crystal	system	theory	remark	EB, positive when bound, relative to interstitial F 6.3 Å deep in amorphous InGaZnO₄, EF = E_VBM of amorphous InGaZnO₄ [eV]	energy to release F to an interstitial site 6.3 Å into amorphous InGaZnO₄, Fermi level at mid-gap of amorphous InGaZnO₄ [eV]	binding energy versus interstitial F 6.3 Å into amorphous InGaZnO₄, positive if bound, n-type limit with EF at the a-InGaZnO₄ CBM [eV]
V_O + F near the interface of a-Al₂O₃ on a-InGaZnO₄	z = 1.6 Å into amorphous InGaZnO₄, with z = 0 at interface 2	r2SCAN	one site in one model; includes a wider rearrangement of the stack; a lower structure may be missing; not checked against measurements	0.49	1.27	1.27